Simulation summary

gas-phase reaction SiH3F → SiH3 + F
functional: a collision-limit estimate on CCSD(T)//PBE0-D3(BJ)
remark: not checked against measurements
log10 of an upper bound on the high-pressure rate constant in s⁻¹ (200 °C): -51.8
log10 of an upper bound on the high-pressure rate constant in s⁻¹ (300 °C): -39.8
log10 of an upper bound on the high-pressure rate constant in s⁻¹ (400 °C): -31.3